Task: estimate the PET-OMat-S+D3(BJ) (machine-learned potential) result for Nb substituting for Mo (next to 4 S and 2 Se) in Mo4S4SeTe3 (space group Cm) (1 in 8).
Answer: ΔE_sub -0.88 eV

Task: estimate the PBEsol result for Cd on the Zn site (next to 3 Se and 1 Te) in ordered ZnSe0.5Te0.5 (space group P3m1) (site fraction 1/18).
Answer: ΔE_sub 0.04 eV

Task: estimate the revPBE result for Si on the N site (next to 3 Al and 1 Ga) in AlGa5N3P3 (space group P3m1) (site fraction 1/9) (remark: doubtful: it includes the strain energy of another functional's geometry).
Answer: ΔE_sub 1.93 eV

Q: What does PET-OMat-S+D3(BJ) (machine-learned potential) give for Pd on the Pt site in zirconium platinum silicide ZrPtSi (space group Pnma) (site fraction 1/8)?
A: The ΔE_sub is 0.50 eV.

Q: What does SevenNet-l3i5+D3(BJ) (machine-learned potential) give for Cl on the Se site (site 2 of 3) in Sb4SSe3I4 (space group Pm) (site fraction 1/6)?
A: The ΔE_sub is -0.48 eV.

Task: estimate the PET-OMAD-S+D3(BJ) (machine-learned potential) result for Ag substituting for Rb in Cs3RbF4 (space group Pm-3m) (1 in 4).
Answer: ΔE_sub 4.38 eV

Q: What does PBEsol+D3(BJ) give for Na on the Ba site in ordered Ba0.5Ca0.5F2 (space group R-3m) (site fraction 1/4) (remark: doubtful: it includes the strain energy of another functional's geometry)?
A: The ΔE_sub is 6.60 eV.

Task: estimate the r²SCAN result for Cl on the N site in δ′-dititanium nitride (space group I41/amd) (site fraction 1/10) (remark: doubtful: it includes the strain energy of another functional's geometry).
Answer: ΔE_sub 4.43 eV

Q: What does PET-OMAD-S (machine-learned potential) give for As on the Ge site (site 3 of 4) in ordered Si0.5Ge0.5 (space group Pmm2) (site fraction 1/12)?
A: The ΔE_sub is 0.44 eV.

Q: What does PBE+D3(BJ) give for P on the Te site (site 3 of 9) in Bi2Sb4Te9 (space group P1) (site fraction 1/18)?
A: The ΔE_sub is 1.02 eV.

Q: What does PBE give for Hf on the W site (site 2 of 2) in ordered W0.5Mo0.5N (space group P3m1) (site fraction 1/8) (remark: doubtful)?
A: The ΔE_sub is -2.53 eV.

Q: What does PBEsol give for Ge substituting for P in TiP2O7 (space group Pa-3) (1 in 8)?
A: The ΔE_sub is 4.67 eV.

Q: What does MACE-MPA-0+D3(BJ) (machine-learned potential) give for N substituting for O in HgO (space group P3221) (under -0.75% of biaxial strain in the (0001) plane, 1 in 12)?
A: The ΔE_sub is 3.66 eV.

Task: estimate the PET-OMat-S (machine-learned potential) result for Cu on the Mg site (site 2 of 2) in SnMg2SiN4 (space group I-4) (site fraction 1/8).
Answer: ΔE_sub 3.22 eV

Q: What does PBEsol+D3 give for Sb on the Cd site in cadmium zinc sulfide CdZn2S3 (space group P3m1) (site fraction 1/4) (remark: doubtful: it includes the strain energy of another functional's geometry)?
A: The ΔE_sub is 2.65 eV.

Task: estimate the r²SCAN result for Mg on the Ga site in AlGaB2N4 (space group Cm) (site fraction 1/4) (remark: doubtful: it includes the strain energy of another functional's geometry).
Answer: ΔE_sub 1.41 eV

Q: What does PBEsol give for In on the Al site in AlBN2 (space group P-4m2) (site fraction 1/8)?
A: The ΔE_sub is 4.54 eV.

Task: estimate the rev-vdW-DF2 result for Br on the Se site (next to 3 W) in Mo3WSe2Te6 (space group P3m1) (site fraction 1/6).
Answer: ΔE_sub 0.95 eV

Task: estimate the PBE+D3(BJ) result for As on the Se site (site 2 of 2) in MoSSe (space group P-6m2) (site fraction 1/12).
Answer: ΔE_sub 1.50 eV

Q: What does PET-OMAD-S (machine-learned potential) give for Si on the P site (next to 3 Ga and 1 In) in CuPt-ordered In0.5Ga0.5P (space group R3m) (in-plane biaxial strain of +1.5%, (0001) orientation (pseudocubic {111}), 1-in-14 substitution)?
A: The ΔE_sub is 1.21 eV.

Q: What does PBE give for Sb on the Ge site in ordered Ge0.5Sn0.5O2 (space group Cmmm) (site fraction 1/4)?
A: The ΔE_sub is 1.16 eV.

Q: What does PBEsol give for Ga on the Ge site (site 3 of 3) in ordered Sn0.25Ge0.375Si0.375 (space group P3m1) (site fraction 1/12)?
A: The ΔE_sub is 0.08 eV.

Q: What does SevenNet-l3i5 (machine-learned potential) give for Si on the Ge site in calcium gallium germanide CaGaGe (space group P63/mmc) (site fraction 1/12)?
A: The ΔE_sub is 0.16 eV.

Task: estimate the r²SCAN result for Sb on the Sn site (next to 3 Ge and 1 Si) in ordered Sn0.25Ge0.625Si0.125 (space group P3m1) (site fraction 1/8) (remark: doubtful: it includes the strain energy of another functional's geometry).
Answer: ΔE_sub 0.49 eV